[r2SCAN+rVV10] Cu3BaTe3 (space group P6_3/m): density = 6.11 g/cm³, energy above competing phases = 72 meV/atom, cohesive energy = 3.75 eV/atom, states at Fermi level = 0.50 per eV per atom
[r2SCAN meta-GGA] Na2Pd5P3 (space group C2/c): density = 6.55 g/cm³, energy above competing phases = 35 meV/atom, cohesive energy = 3.81 eV/atom, states at Fermi level = 0.25 per eV per atom